Within r²SCAN, Sr3Au2O4 (P21/c) is found to have a cell volume per atom of 18.3 Å^3/atom.